First-principles data

| crystal | symmetry | system | theory | result |
|---|---|---|---|---|
| ordered Mg0.6Zn0.4O | C2/m, monoclinic | - | PBEsol | elastic Debye temperature 695.4 K |
| NbPd4 | I4/m | -0.5% biaxial strain in the (001) plane | PET-OMat-S (machine-learned potential) | volume 16 Å³ per atom |
| Al3Ga2InSb6 | Pmm2, orthorhombic | - | PET-OMAD-S (machine-learned potential) | energy of formation -0.1 eV per atom |
| VAg2CuTe4 | P-42m, tetragonal | - | PET-OMAD-S (machine-learned potential) | volume 29 Å³ per atom |